Calculated properties

formula	case	theory	net spin within the atom's Voronoi cell [electrons]
monoclinic hafnium dioxide	palladium substitutional on hafnium, charge +2, spin 1, about C1 symmetry, nucleus: Hf with 7 O at 2.02 to 2.28 Å, 4.11 Å from the atom with the most spin	r2SCAN on HSE06 geometries	-0.011
β-silicon carbide	cobalt substitutional on silicon, 3C polytype, charge -1, spin 2, about D2d symmetry, nucleus: Si with 4 C at 1.85 to 1.90 Å, 3.07 Å from the atom with the most spin, mean of 4 alike	DD-PBE0 on HSE06 geometries	0.024